Computed values

diamond cubic silicon, complex formed by a Co interstitial and a Zn substitutional (Co_{i}–Zn_{Si}), charge 0, spin 1/2, about Cs symmetry, nucleus: Zn with 4 Si at 2.29 to 2.60 Å and 1 Co at 2.40 Å, part of the defect, 2.4 Å from the atom with the most spin
functional: DD-PBE0 on HSE06 geometries
remark: the ground state is unsure; may be spin-contaminated; the sign means little, as η is near 1
⁶⁷Zn quadrupolar coupling constant CQ: 37.9 MHz

wurtzite zinc oxide [P63mc, No. 186], complex formed by an O vacancy defect and a Cu-on-Zn substitution (Vac_{O}–Cu_{Zn}), charge 0, spin 1/2, about Cs symmetry, nucleus: Zn with 4 O at 1.96 to 2.00 Å, 3.22 Å from the atom with the most spin, mean of 2 alike
functional: r²SCAN on HSE06 geometries
remark: this charge is never the stable one
⁶⁷Zn quadrupolar coupling constant CQ: -5.15 MHz
Voronoi atomic spin population ρ: 0.004 electrons

α-Al2O3 [R-3c], C on O's site next to Zn on Al's site, charge 0, spin 1/2, about C1 symmetry, nucleus: Zn with 4 O at 1.93 to 2.11 Å, part of the defect, 2.46 Å from the atom with the most spin
functional: HSE06
remark: this charge is never the stable one
⁶⁷Zn quadrupolar coupling constant CQ: 19.4 MHz
η_EFG: 0.22
Voronoi atomic spin population ρ: 0.033 electrons
spin-up minus spin-down p occupation in the atom's PAW sphere: 0.005 electrons
d-projected spin magnetization within the atom's PAW sphere: 0.017 electrons

monoclinic gallium oxide, complex formed by a Zn-on-Ga substitution and a S-on-O substitution (Zn_{Ga}–S_{O}), charge 0, spin 1/2, on the Ga site with 4 O at a mean 1.84 Å and the O site with 3 Ga at a mean 1.91 Å, about Cs symmetry, nucleus: Zn with 3 O at 1.87 to 1.89 Å and 1 S at 2.31 Å, part of the defect, 2.31 Å from the atom with the most spin
functional: r²SCAN on HSE06 geometries
remark: this charge is never the stable one
⁶⁷Zn quadrupolar coupling constant CQ: 42.9 MHz
Voronoi atomic spin population ρ: 0.027 electrons

InGaZnO4 [P2/m], W on In's site next to Zn on Ga's site, Ga and Zn ordered in rows, charge 0, spin 1, on the In site with 6 O at a mean 2.19 Å, about Cs symmetry, nucleus: Zn with 4 O at 1.97 to 2.07 Å, part of the defect, 3.62 Å from the atom with the most spin
functional: PBEsol on HSE06 geometries
remark: sensitive to the k-mesh
⁶⁷Zn quadrupolar coupling constant CQ: 8.21 MHz
Voronoi atomic spin population ρ: 0.001 electrons